First-principles data

compound  symmetry  system  method  remark  result
Cs₂SnPbI₆  P4/m  -  PET-MAD-S 1.6 (machine-learned potential)  -  CsSnI₃–CsPbI₃ mixing energy (P4/mbm endmembers as reference) 1.633 meV/atom
zirconium(IV) oxide (ZrO₂)  Ccce  substitutional N on the O site (N_{O}), -3.6% (110) epitaxial strain, dopant fraction 1/16  GGA-PBE  -  lattice constant a 4.939 Å; unit-cell parameter b 5.204 Å; lattice parameter c 5.090 Å; ⟨dNN⟩ (dopant site, 10-fold coordination) 2.426 Å; relative change in volume per atom 0.562 %
rutile SnO2  P42/mnm  (100) surface, 7.1 Å film  r2SCAN meta-GGA  doubtful: it includes the strain energy of another functional's geometry  surface energy per unit area 1.48 J/m2
ScNbP₂Br₂  Pm  isolated sheet, 1-layer-thick film  DFT-LDA  -  calculated direct band gap 1.135 eV
PtCoO₂ delafossite  -  (112̄0) surface plane, slab thickness = 5.6 Å  GGA-PBE  -  density of electronic states g(E) within roughly 0.2 eV on either side of the Fermi level 0.582 states/eV per atom
W₃MoSi₈  Immm  (010) surface plane, slab thickness = 7.9 Å  GGA-PBE  -  ⟨dNN⟩ 2.550 Å; z_max − z_min of the slab's atomic positions 6.363 Å; shortest interatomic contact 2.534 Å
PtSSe  P2₁/m  isolated sheet, 2-layer-thick film  r2SCAN meta-GGA  -  electron affinity 4.67 eV
PdAg₂  -  (001)-oriented film, ~9 Å thick ({110} of the parent cubic lattice), outermost Ag replaced by Cu  RPBE  -  vacuum work function 4.28 eV